crystal	symmetry	system	method	remark	result	experimental value
CaScAu4Al2	#166	Ga(Al), 1 in 8	DFT-PBEsol	-	substitution energy 0.27 eV	-
FeAl2	#227	V(Al)^0 (12-fold site), 24-atom cell	HSE12s	-	density of states within about 0.4 eV of the Fermi level 0.397 states/eV per atom	-
LiRhS2	#164	(10-10) surface, 12.4 Å film	SCAN	doubtful: it includes the strain energy of another functional's geometry	surface energy 1.00 J/m²	-
Sc2S	#186	-	r2SCAN+D3(BJ)-ATM	-	density of states within about 0.4 eV of the Fermi level 0.904 states/eV per atom	-
Y3Ag2Al	#164	-	r2SCAN+SOC	-	density of states within about 0.2 eV of the Fermi level 0.673 states/eV per atom	-
La4Y4Sc	#139	(100) surface, 10.6 Å film	vdW-DF3-opt1	-	density of states within about 0.2 eV of the Fermi level 1.887 states/eV per atom	-
CuIn2AsTe2	I-4m2	(100) surface, 4.4 Å film	PET-OMat-S (machine-learned potential)	-	surface energy 0.30 J/m²	-
hafnium dioxide	#12	(010) surface, 11.8 Å film	DFT-r2SCAN	-	electron affinity 2.25 eV	HfO2 (phase not stated): electron affinity = 2.7 eV